Crystal; Case; Method; Remark; Si 2p binding energy shift with respect to the average in the interior of defect-free silicon [eV]
nitrided SiO2 film on the Si(001) substrate; "Si atom (bonded to 1 O at 1.68 Å and 2 Si at 2.40 Å; 2.5 Å from the defect's centre; 1.3 Å into the Si from the interface) at a regular Si-Si bond with added F (charge -1; 1.2 Å into the Si from the interface) in a stack"; r²SCAN ΔSCF on HSE06 geometries; "atoms' shifts narrowly missed their lab check; one small model of the interface; atoms move off their sites; the frozen core made Si's shifts 12% too large in test molecules"; -0.03